DFT results

K2Te5 (space group C2/m), Sb_{Te} defect (4-fold site), 1/20 substitution / PBEsol0 (remark: doubtful) / calculated largest energy gap near the Fermi level: 0.682 eV / calculated occupied-unoccupied gap: 0.682 eV / total magnetic moment per cell: 1 Bohr magnetons
WMo3Se5Te3 (space group P1), As_{Te} defect (next to 2 Mo and 1 W), 1/6 substitution / HSE06+D3(BJ) / calculated largest energy gap near the Fermi level: 0.838 eV / calculated occupied-unoccupied gap: 0.000 eV
Hf3S2SeTe3, neutral Se_{Te} defect in a sheet, 36-site supercell / r2SCAN+D3(BJ) / calculated largest energy gap near the Fermi level: 0.329 eV / calculated occupied-unoccupied gap: 0.329 eV
zinc-blende BePo / DD-PBE0 / calculated largest energy gap near the Fermi level: 2.202 eV / calculated occupied-unoccupied gap: 2.202 eV